Computed values

[PET-MAD-S 1.6+D3(BJ) (machine-learned potential)] Hg4CdS5 [R3m] (remark: without LO-TO splitting): highest optical phonon frequency at Γ = 288 cm⁻¹
[PBEsol] SiSb [Fm-3m]: formation enthalpy = 0.23 eV atom⁻¹
[PBEsol] TiNbRu4Al2 [P4/mmm]: bulk elastic modulus = 239 GPa
[PBEsol] anti-CdI2-type dititanium oxide [P-3m1], under biaxial strain of +1% in the (0001) plane: out-of-plane strain normal to (0001) = -0.707 %